iron tungstate (FeWO₄) (space group P-1, #2), element: O / harmonic phonons (r²SCAN+U, with PBEsol+U's Born charges) / single-axis r.m.s. atomic displacement √⟨u²⟩ of O at T = 0 K (r2SCAN with Hubbard U) 0.0544 Å / single-axis r.m.s. atomic displacement √⟨u²⟩ of O at T = 298 K (r2SCAN with Hubbard U) 0.081 Å